RPBE predicts that ordered S-for-Ru substitution (1 per 16 Ru sites) in ruthenium (P6₃/mmc) (neutral Ru15S cell of symmetry Pm, in tension along [0001], other stresses relaxed) (remark: not checked against measurements; the cell distorts with no load, and only one orientation of that was followed; earlier instabilities weren't tested; the pure host has one before its peak) has an ideal tensile strength (first peak of the true stress) of 26.5 GPa, an engineering tensile strain at the peak stress of 10 % and a change in the ideal tensile strength from the pure host's of -33.4 %.

RPBE predicts that cubic aluminum arsenide (F4̄3m) (tensile axis ∥ [210], all other σij = 0) (remark: the same calculation in r2SCAN missed its lab check) has an ideal tensile strength (first peak of the true stress) of 14.3 GPa.

DFT (PBEsol) gives an ordered alloy with Pd on 1 of 16 Mo sites in Mo (Im-3m) (neutral Mo15Pd cell of symmetry Pm-3m, in tension along [100], other stresses relaxed) (remark: not checked against measurements; earlier instabilities weren't tested) an ideal tensile strength (first peak of the true stress) of 22.0 GPa, an engineering tensile strain at the peak stress of 11.2 % and a change in the ideal tensile strength from the pure host's of -27.1 %.

DFT (PBEsol) gives Pt (Fm-3m) (in tension along [100], other stresses relaxed) (remark: the same calculation in r2SCAN missed its lab check; sensitive to the electronic smearing; in r2SCAN an instability sets in before the peak) an ideal tensile strength (first peak of the true stress) of 32.4 GPa.

r²SCAN+rVV10 gives trigonal hafnium disulfide (P3̄m1) (1T, tension along [21̄1̄0], other stresses relaxed) (remark: this method missed its lab check; in r2SCAN+rVV10 an instability sets in before the peak) an ideal tensile strength (first peak of the true stress) of 20.4 GPa and a ratio of the ideal strength to the Young's modulus of 0.140.

r2SCAN meta-GGA gives the Σ9 (221)[11̄0] symmetric tilt grain boundary in fcc Cu (T = 0 K, tension ⊥ GB, fixed transverse cell, 80-site bicrystal, min. width 5.1 Å, GB–GB distance 12 Å, E_cut = 450 eV) (remark: not checked against measurements; usually a few % past an instability) an ideal tensile strength (the highest normal stress) of 15.4 GPa.

DFT (PBEsol) predicts that cubic scandium trialuminide (Pm3̄m) (L1₂ structure, superimposed hydrostatic pressure of 4 GPa, [100] tension, other stresses relaxed, stress and strain relative to the pressurized cell) (remark: not checked against measurements; in r2SCAN an instability sets in before the peak) has an ideal tensile strength (first peak of the true stress) of 22.0 GPa and an engineering tensile strain at the peak stress of 30 %.

DFT (PBEsol) gives cubic niobium nitride (Fm3̄m) (stretched along [100] with all other stress components relaxed to a constant 4 GPa hydrostatic pressure, stress and strain in excess of their hydrostatic values) (remark: not checked against measurements; in r2SCAN the structure is unstable, or nearly so, even before it's strained; earlier instabilities weren't tested) an ideal tensile strength (first peak of the true stress) of 34.8 GPa and an engineering tensile strain at the peak stress of 12.5 %.

DFT (PBEsol) gives TaN (P-6m2) (WC-type structure, in tension along [2-1-13], other stresses relaxed) (remark: the same calculation in r2SCAN missed its lab check; in r2SCAN an instability sets in before the peak) an ideal tensile strength (first peak of the true stress) of 48.8 GPa.